With a fit to the RPA's screening (on r2SCAN's bands), we obtain for stannite-type CZGS a range-separation parameter μ of 1.29 Å⁻¹.
Calculations on ilmenite LN with a fit to the RPA's screening (on r2SCAN's bands) yield a range-separation parameter μ of 1.40 Å⁻¹.
With a fit to the RPA's screening (on r2SCAN's bands), we obtain for barium yttrium oxide [Pnma, orthorhombic] a range-separation parameter μ of 1.40 Å⁻¹.
With a fit to the RPA's screening (on r2SCAN's bands), we obtain for PbSb2O6-type CaSb2O6 [P-31m] a range-separation parameter μ of 1.43 Å⁻¹.
Calculations on La2Si3O9 [P6_3/m, hexagonal] with a fit to the RPA's screening (on r2SCAN's bands) yield a range-separation parameter μ of 1.37 Å⁻¹.
Calculations on copper cadmium gallium sulfide (CuCdGaS3) [I-42d, tetragonal] with a fit to the RPA's screening (on r2SCAN's bands) yield a range-separation parameter μ of 1.26 Å⁻¹.
Calculations on ordered Ga0.5Al0.5P [P-4m2, tetragonal] with a fit to the RPA's screening (on r2SCAN's bands) yield a range-separation parameter μ of 1.23 Å⁻¹.
With a fit to the RPA's screening (on r2SCAN's bands), we obtain for Ag2CdGeTe3Se [P1, triclinic] a range-separation parameter μ of 1.16 Å⁻¹.
Calculations on CdAlSbTe [R3m] with a fit to the RPA's screening (on r2SCAN's bands) yield a range-separation parameter μ of 1.13 Å⁻¹.
Calculations on cadmium indium fluoride (CdIn2F4) [I4/mmm, tetragonal] with a fit to the RPA's screening (on r2SCAN's bands) yield a range-separation parameter μ of 1.23 Å⁻¹.
Calculations on ordered Cd0.75Zn0.25S [P-43m, cubic] with a fit to the RPA's screening (on r2SCAN's bands) yield a range-separation parameter μ of 1.24 Å⁻¹.
Calculations on barium silver gold oxide (Ba4AgAuO6) [Cmcm, orthorhombic] with a fit to the RPA's screening (on r2SCAN's bands) yield a range-separation parameter μ of 1.34 Å⁻¹.